First-principles data

r²SCAN+rVV10 predicts that Pd5Te4 (P3) has an enthalpy of formation of -0.34 eV per atom.
r²SCAN+rVV10 predicts that Na₂CuP (Cmcm) has an enthalpy of formation of -0.45 eV per atom.
DFT (r2SCAN) gives GaV4O10 (C2/m) a compression modulus of 70 GPa.
DFT (r2SCAN) gives TaReB (P6̄2m) a shear elastic modulus of 205 GPa and a Young's modulus of 509 GPa.
DFT (r2SCAN) predicts that Li2Fe2Os2O9 (P-3c1) has a shear elastic modulus of 77 GPa and a Young's modulus of 200 GPa.
DFT (r2SCAN) predicts that Mn₅FeAl₃B₆ (Amm2) has an atomic volume of 9.4 Å^3/atom.
DFT (r2SCAN) predicts that BaFe₂GeSe₆ (P42₁2) has a D_calc of 4.42 g/cm3, a formation energy with respect to competing phases of 18 meV per atom and a cohesive energy of 3.84 eV per atom.
r²SCAN+U gives Ni2MnF6 (P42/mnm) a maximum atomic magnetic moment μ_max of 4.24 μ_B, a saturation magnetization of 0.00 T and an energy of the lowest non-ferromagnetic order relative to the ferromagnetic state of -26 meV per magnetic atom.
r²SCAN+U gives Mn7SnO12 (Pa-3) an atomic volume of 11.1 Å^3/atom.
r²SCAN+U+rVV10 gives CoMoF₇ (Imma) a D_calc of 3.60 g/cm3 and a formation energy with respect to competing phases of 33 meV per atom.
r²SCAN+U predicts that Ca₂NbVO₆ (P2₁/c) has an enthalpy of formation of -3.17 eV per atom.
DFT (r2SCAN) predicts that a (100)-oriented Cs₂HgSn surface (I4̄c2) has a work function φ of 1.67 eV.